Calculated properties

## bare Mo(110) surface, inhibitor layer of butanethiol (bound by BuSH → C4H9S* + ½ H2), 1.54 nm² supercell
optB88-vdW//r2SCAN+rVV10 results
remark: r2SCAN+rVV10 missed its lab check on layers' densities and losses
reaction energy per added molecule from 0 to 0.7 per nm²: -2.80 eV
reaction energy per added molecule from 0.7 to 1.3 per nm²: -2.79 eV
reaction energy per added molecule from 1.3 to 2 per nm²: -2.81 eV
reaction energy per added molecule from 2 to 2.6 per nm²: -2.89 eV
reaction energy per added molecule from 2.6 to 3.3 per nm²: -2.57 eV
reaction energy per added molecule from 3.3 to 3.9 per nm²: -2.62 eV

## pristine Cu(100), ordered monolayer of the alkyne C20H38 (R-C≡CH → RCC* + ½ H2, R = octadecyl)
r2SCAN+rVV10 on rev-vdW-DF2 geometries results
remark: not checked against measurements; a small difference, which magnifies errors
ΔE_rxn per additional molecule for a coverage change from 3.94 to 4.51 nm⁻² (exothermic if negative): -2.2 eV
ΔE_rxn per additional molecule for a coverage change from 4.51 to 5.26 nm⁻² (exothermic if negative): -2.7 eV

## a-SiO2 slab with 4.1 surface OH per nm², inhibitor layer of trimethoxy(propyl)silane (bound by Si(nPr)(OMe)3 + H* → SiC5H13O2* + CH4O), 1.45 nm² supercell
optB88-vdW//r2SCAN+rVV10 results
remark: r2SCAN+rVV10 missed its lab check on layers' densities and losses; one patch of a glass that a learned potential made; the slab has a lower form; this layer may not form
reaction energy per added molecule from 0 to 0.7 per nm²: -1.12 eV
reaction energy per added molecule from 0.7 to 1.4 per nm²: -0.97 eV
reaction energy per added molecule from 1.4 to 2.1 per nm²: -0.70 eV
reaction energy per added molecule from 2.1 to 2.8 per nm²: -0.71 eV
reaction energy per added molecule from 2.8 to 3.4 per nm²: 1.08 eV

## bare Co(0001), ordered monolayer of the alkyne C6H10 (R-C≡CH → RCC* + ½ H2, R = butyl)
rev-vdW-DF2 results
remark: not checked against measurements; a small difference, which magnifies errors
ΔE_rxn per additional molecule for a coverage change from 3.81 to 4.76 nm⁻² (exothermic if negative): -2.5 eV
ΔE_rxn per additional molecule for a coverage change from 4.76 to 5.44 nm⁻² (exothermic if negative): -1.1 eV

## bare monoclinic HfO2(-111) substrate, ordered monolayer of the phosphonic acid C12H11O3P (R-PO(OH)2 → RPO3H* + H*, R = biphenyl-4-yl, H* on a surface anion)
optB88-vdW on rev-vdW-DF2 geometries results
remark: not checked against measurements; a small difference, which magnifies errors; at one density or more, a proton has passed between the heads, so the equation gives their average form
ΔE_rxn per additional molecule for a coverage change from 2.29 to 4.58 nm⁻² (exothermic if negative): -2.8 eV

## OH-covered Cu2O(100) (5.6 bridging OH per nm²), a model for native Cu oxide, inhibitor layer of trimethoxy(propyl)silane (bound by Si(nPr)(OMe)3 + H* → SiC5H13O2* + CH4O), 1.43 nm² supercell
HSE06-D3(BJ)//r2SCAN+rVV10 results
remark: r2SCAN+rVV10 missed its lab check on layers' densities and losses; this layer may not form
reaction energy per added molecule from 0 to 0.7 per nm²: -1.11 eV
reaction energy per added molecule from 0.7 to 1.4 per nm²: -1.26 eV
reaction energy per added molecule from 1.4 to 2.1 per nm²: -0.69 eV
reaction energy per added molecule from 2.1 to 2.8 per nm²: -0.05 eV

## a-Al2O3 slab with 7.2 surface OH per nm², inhibitor layer of hexafluoroacetylacetone (enol) (bound by Hhfac + OH* → C5HO2F6* + H2O), 1.11 nm² supercell
r2SCAN+rVV10 results
remark: this method missed its lab check on layers' densities and losses; one patch of a glass that a learned potential made; the slab has a lower form
reaction energy per added molecule from 0 to 0.9 per nm²: -0.92 eV
reaction energy per added molecule from 0.9 to 1.8 per nm²: -1.00 eV
reaction energy per added molecule from 1.8 to 2.7 per nm²: 0.01 eV
reaction energy per added molecule from 2.7 to 3.6 per nm²: 1.31 eV

## native oxide of molybdenum, modeled as amorphous MoO3 with 4.1 OH per nm², inhibitor layer of acetic acid (bound by AcOH + OH* → C2H3O2* + H2O), 1.46 nm² supercell
r2SCAN+rVV10 results
remark: this method missed its lab check on layers' densities and losses; one patch of a glass that a learned potential made; the full layer is unfavourable at 200 °C and 100 Pa
reaction energy per added molecule from 3.4 to 4.1 per nm²: 0.46 eV

## bare W(110), inhibitor layer of pyridine (bound by pyridine → C5H4N* + ½ H2), 1.48 nm² cell
r2SCAN+rVV10 results
remark: this method missed its lab check on layers' densities and losses
reaction energy per added molecule from 0 to 0.7 per nm²: -2.52 eV
reaction energy per added molecule from 0.7 to 1.3 per nm²: -2.52 eV
reaction energy per added molecule from 1.3 to 2 per nm²: -2.47 eV
reaction energy per added molecule from 2 to 2.7 per nm²: -2.09 eV
reaction energy per added molecule from 2.7 to 3.4 per nm²: -1.42 eV
reaction energy per added molecule from 3.4 to 4 per nm²: -1.09 eV

## a-Ta2O5 slab with 4.7 surface OH per nm², inhibitor layer of pyridine (bound by pyridine → pyridine*), 1.27 nm² supercell
r2SCAN+rVV10 results
remark: this method missed its lab check on layers' densities and losses; one patch of a glass that a learned potential made; the slab has a lower form
reaction energy per added molecule from 0 to 0.8 per nm²: -1.49 eV

## bare Ru(0001) surface, inhibitor layer of pinacolborane (bound by HBpin → BC6H12O2* + ½ H2), 1.57 nm² supercell
r2SCAN+rVV10 results
remark: this method missed its lab check on layers' densities and losses
reaction energy per added molecule from 0 to 0.6 per nm²: -1.86 eV
reaction energy per added molecule from 0.6 to 1.3 per nm²: -1.73 eV
reaction energy per added molecule from 1.3 to 1.9 per nm²: -1.66 eV
reaction energy per added molecule from 1.9 to 2.5 per nm²: -0.77 eV
reaction energy per added molecule from 2.5 to 3.2 per nm²: 2.11 eV

## bare (101)-oriented anatase TiO2 substrate, ordered monolayer of the phosphonic acid C18H39O3P (R-PO(OH)2 → RPO3H* + H*, R = octadecyl, H* on a surface anion)
BEEF-vdW on rev-vdW-DF2 geometries results
remark: not checked against measurements; a small difference, which magnifies errors; at one density or more, protons moved, so the layer isn't quite the equation's product
ΔE_rxn per additional molecule for a coverage change from 3.45 to 5.17 nm⁻² (exothermic if negative): -1.4 eV

## uncoated TiN(100) substrate, ordered monolayer of the amine C12H27N (R-NH2 → RNH2*, R = dodecyl)
rev-vdW-DF2 results
remark: not checked against measurements; a small difference, which magnifies errors
ΔE_rxn per additional molecule for a coverage change from 3.20 to 3.74 nm⁻² (exothermic if negative): -1.2 eV
ΔE_rxn per additional molecule for a coverage change from 3.74 to 4.48 nm⁻² (exothermic if negative): -1.9 eV

## bare monoclinic WO3(001) substrate, ordered monolayer of the alcohol C8H18O (R-OH → RO* + H*, R = octyl, H* on a surface anion)
optB88-vdW on rev-vdW-DF2 geometries results
remark: not checked against measurements; a small difference, which magnifies errors; at one density or more, protons moved, so the layer isn't quite the equation's product
ΔE_rxn per additional molecule for a coverage change from 1.84 to 3.69 nm⁻² (exothermic if negative): -2.2 eV

## a-Si3N4 slab terminated by NH2 (4.3 nm⁻²) and NH (4.3 nm⁻²), inhibitor layer of chlorotrimethylsilane (bound by SiMe3Cl + H* → SiC3H9* + HCl), 1.16 nm² supercell
r2SCAN+rVV10 results
remark: this method missed its lab check on layers' densities and losses; one patch of a glass that a learned potential made; the full layer is unfavourable at 200 °C and 100 Pa; the slab has a lower form; this layer may not form
reaction energy per added molecule from 1.7 to 2.6 per nm²: 0.61 eV
reaction energy per added molecule from 2.6 to 3.4 per nm²: 1.03 eV

## bare Au(111), ordered monolayer of the carboxylic acid C9H18O2 (R-COOH → RCOO* + ½ H2, R = octyl)
BEEF-vdW on rev-vdW-DF2 geometries results
remark: not checked against measurements; without the herringbone reconstruction; a small difference, which magnifies errors
ΔE_rxn per additional molecule for a coverage change from 3.92 to 4.58 nm⁻² (exothermic if negative): 0.0 eV
ΔE_rxn per additional molecule for a coverage change from 4.58 to 5.49 nm⁻² (exothermic if negative): 1.5 eV

## bare Pt(111) surface, inhibitor layer of butanal (bound by butanal → C4H7O* + ½ H2), 1.67 nm² supercell
optB88-vdW//r2SCAN+rVV10 results
remark: r2SCAN+rVV10 missed its lab check on layers' densities and losses
reaction energy per added molecule from 4.2 to 4.8 per nm²: -0.89 eV
reaction energy per added molecule from 4.8 to 5.4 per nm²: -0.49 eV
reaction energy per added molecule from 5.4 to 6 per nm²: 0.11 eV